Calculated properties

We ran DFT-PBEsol on MgZnSe2 (Pmn21) and found that its direction-averaged hole mass m$_{h}$ (harmonic mean) is 0.401 mₑ, its modulus of rigidity (Hill average) is 16.00 GPa, its Young's modulus (Voigt–Reuss–Hill average) is 40.43 GPa, its highest zone-center phonon frequency of the computed cell is 309.6 cm⁻¹, its mixing enthalpy with respect to P42/mnm MgSe and P42/mnm ZnSe is 12.73 meV per atom and its polycrystalline longitudinal sound velocity is 3.463 km/s.

When CuSSbSi (R3m) is calculated with DFT-r2SCAN, the Debye temperature (elastic) is 339.2 K.

We ran r2SCAN+rVV10 on MoNNb (P31m) and found that its formation energy is -0.76 eV/atom.

We ran rev-vdW-DF2 on GeTe$_{2}$Zn (R3m) and found that its C$_{13}$ is 22.78 GPa, its C$_{33}$ is 66.67 GPa, its C$_{44}$ is 16.35 GPa and its Poisson's ratio from the Hill-averaged bulk and shear moduli is 0.292.